Computed values

Calculations on an ordered monolayer of the carboxylic acid C7HF5O2 (R-COOH → RCOO* + H*, R = pentafluorophenyl, H* on a surface anion) on bare wurtzite ZnO(10-10) (2.98 molecules per nm², 1 per cell) with r2SCAN+rVV10 on rev-vdW-DF2 geometries (remark: not checked against measurements) yield an energy change per molecule on reaction of the gas with the uncoated surface (negative if energy is released) of -3.07 eV.
With r2SCAN+rVV10 on rev-vdW-DF2 geometries, we obtain for an ordered monolayer of the phosphonic acid C11H25O4P (R-PO(OH)2 → RPO3H* + H*, R = 11-hydroxyundecyl, H* on a surface anion) on pristine m-ZrO₂(1̄11) (4.51 molecules per square nanometre, with 2 in the computational cell) (remark: not checked against measurements; a proton has passed between the heads, so the equation gives their average form) an energy change per molecule on reaction of the gas with the uncoated surface (negative if energy is released) of -3.75 eV.
With BEEF-vdW on rev-vdW-DF2 geometries, we obtain for an ordered monolayer of the phosphonic acid C6H7O3P (R-PO(OH)2 → RPO3H* + ½ H2, R = phenyl) on bare (111)-oriented iridium surface (5.24 molecules per square nanometre, with 2 in the computational cell) (remark: not checked against measurements; a thicker slab probably binds a little more strongly) an energy change per molecule on reaction of the gas with the uncoated surface (negative if energy is released) of -0.67 eV.
With BEEF-vdW on rev-vdW-DF2 geometries, we obtain for an ordered monolayer of the thiol C11H24S (R-SH → RS* + H*, R = undecyl, H* on a surface anion) on bare rutile TiO₂(110) (5.23 molecules per square nanometre, with 2 in the computational cell) (remark: not checked against measurements; sensitive to the slab's thickness; not every molecule is bonded to the surface; protons moved, so the layer isn't quite the equation's product) an energy change per molecule on reaction of the gas with the uncoated surface (negative if energy is released) of -0.99 eV.
Calculations on an ordered monolayer of the phosphonic acid C6H2F5O3P (R-PO(OH)2 → RPO3H* + H*, R = pentafluorophenyl, H* on a surface anion) on clean AlN(101̄0) surface (2.59 molecules per square nanometre, with 2 in the computational cell) with BEEF-vdW on rev-vdW-DF2 geometries (remark: not checked against measurements; protons moved, so the layer isn't quite the equation's product) yield an energy change per molecule on reaction of the gas with the uncoated surface (negative if energy is released) of -6.50 eV.
With BEEF-vdW on rev-vdW-DF2 geometries, we obtain for an ordered monolayer of the phosphonic acid C2H7O3P (R-PO(OH)2 → RPO3H* + ½ H2, R = ethyl) on bare Al(111) (4.15 molecules per nm², 2 per cell) (remark: not checked against measurements; a thicker slab binds a little more weakly) an energy change per molecule on reaction of the gas with the uncoated surface (negative if energy is released) of -2.30 eV.